DFT results

a GaO$_{6}$Rh$_{3}$(0001) slab [R3, No. 146] was studied in r2SCAN meta-GGA, where its E$_{surf}$ equals 1.32 J m-2.
Within r2SCAN meta-GGA, a Ga$_{4}$O$_{16}$Ti$_{7}$(0001) slab [R$\bar{3}$m, No. 166] is found to have an E$_{surf}$ of 0.41 J m-2.
Within r2SCAN meta-GGA, a LaO$_{3}$(010) slab [Cmcm, No. 63] is found to have an E$_{surf}$ of 0.32 J m-2.
Within r²SCAN+rVV10, a Ba$_{2}$Ga$_{2}$Se$_{5}$(110) slab [Pbca, No. 61] is found to have an E$_{surf}$ of 0.60 J m-2.
Within r²SCAN+rVV10, an O$_{8}$Sn$_{6}$Ti(111) slab [F$\bar{4}$3m, No. 216] is found to have an E$_{surf}$ of 0.53 J m-2.
an As$_{4}$MgSn$_{2}$Zn(001) slab [I$\bar{4}$, No. 82] was studied in r²SCAN+rVV10, where its E$_{surf}$ equals 0.87 J m-2.
Within r2SCAN meta-GGA, an Ag$_{7}$AuBi$_{6}$Cl$_{42}$Cs$_{14}$(2$\bar{1}$1) slab [P$\bar{1}$, No. 2] is found to have an E$_{surf}$ of 0.21 J m-2.
a Mg$_{2}$O$_{12}$Zr$_{5}$(4$\bar{1}$0) slab [P$\bar{1}$, No. 2] was studied in r2SCAN meta-GGA, where its E$_{surf}$ equals 1.10 J m-2.
Within r2SCAN meta-GGA, a C40 NbSi$_{2}$(10$\bar{1}$2) slab is found to have an E$_{surf}$ of 2.25 J m-2.
Within r2SCAN meta-GGA, a GeIn$_{14}$Mg$_{9}$S$_{32}$(110) slab [Cmm2, No. 35] is found to have an E$_{surf}$ of 0.50 J m-2.
Within r2SCAN meta-GGA, a GaMn$_{2}$Ni$_{3}$(100) slab [I4/mmm, No. 139] is found to have an E$_{surf}$ of 1.91 J m-2.
Within r2SCAN meta-GGA, a Mg$_{3}$Ni$_{4}$P$_{4}$(121) slab [Immm, No. 71] (no spin) is found to have an E$_{surf}$ of 0.93 J m-2.
Within r2SCAN meta-GGA, a N$_{12}$Na$_{3}$Ti$_{8}$(0001) slab [P$\bar{3}$m1, No. 164] is found to have an E$_{surf}$ of 0.91 J m-2.
a CuO$_{9}$Sr$_{5}$(110) slab [P2/m, No. 10] was studied in r²SCAN+U+rVV10, where its E$_{surf}$ equals 0.87 J m-2.
Within r²SCAN+rVV10, a Cd$_{2}$Re$_{2}$TaTi$_{4}$W(001) slab [P4mm, No. 99] is found to have an E$_{surf}$ of 1.10 J m-2.
a P$_{4}$Th$_{3}$(411) slab [I$\bar{4}$3d, No. 220] was studied in r2SCAN meta-GGA (remark: may be polar), where its E$_{surf}$ equals 1.35 J m-2.
a ClNbO$_{9}$TiV$_{2}$(001) slab [P4/n, No. 85] was studied in r²SCAN+U+rVV10, where its E$_{surf}$ equals 0.29 J m-2.
a BNiW(101) slab [Pnma, No. 62] (no spin) was studied in DFT (PBEsol), where its E$_{surf}$ equals 3.62 J m-2.
Within r²SCAN+D4, a GeSe(010) slab [Cmcm, No. 63] is found to have an E$_{surf}$ of 0.13 J m-2.
Within r2SCAN meta-GGA, a CuGeHo$_{3}$S$_{7}$(20$\bar{2}$1) slab [P6$_{3}$, No. 173] is found to have an E$_{surf}$ of 0.77 J m-2.
Within r2SCAN meta-GGA, the (201) surface of Ag8Al6RhHfF32 [P-1] is found to have an E$_{surf}$ of 0.42 J m-2.
a B$_{4}$BiIn$_{3}$O$_{12}$(01$\bar{1}$2) slab [R$\bar{3}$c, No. 167] was studied in r2SCAN meta-GGA, where its E$_{surf}$ equals 0.77 J m-2.
The (10-11) surface of Ti6Cu8O3 [P-3] was studied in r2SCAN meta-GGA, where its E$_{surf}$ equals 1.65 J m-2.
an Al$_{2}$SiZr(112) slab [I4/mmm, No. 139] was studied in r2SCAN meta-GGA, where its E$_{surf}$ equals 1.23 J m-2.
a Hf$_{3}$NSi$_{3}$TaW(10$\bar{1}$0) slab [P$\bar{3}$1m, No. 162] was studied in DFT (PBEsol), where its E$_{surf}$ equals 2.42 J m-2.
a KO$_{12}$Ta$_{2}$Te$_{2}$Tl(011) slab [Imm2, No. 44] was studied in r2SCAN meta-GGA, where its E$_{surf}$ equals 1.09 J m-2.
The (021) surface of Ga10Si2O19 [Cmc21] was studied in r2SCAN meta-GGA, where its E$_{surf}$ equals 0.91 J m-2.
Within r2SCAN meta-GGA, an Al$_{2}$BaN$_{4}$Sr$_{2}$(001) slab [Pnna, No. 52] is found to have an E$_{surf}$ of 0.88 J m-2.
Within r²SCAN+rVV10, an AuCs$_{2}$(0001) slab [P$\bar{3}$m1, No. 164] is found to have an E$_{surf}$ of 0.12 J m-2.
Within r2SCAN meta-GGA, an AcBC$_{2}$La$_{2}$N(010) slab [Cmcm, No. 63] is found to have an E$_{surf}$ of 0.80 J m-2.
Within DFT (PBEsol), a Ba$_{6}$Mg$_{23}$(331) slab [Fm$\bar{3}$m, No. 225] is found to have an E$_{surf}$ of 0.68 J m-2.
The (211) surface of W2FeB2 [Immm] was studied in r2SCAN meta-GGA, where its E$_{surf}$ equals 3.08 J m-2.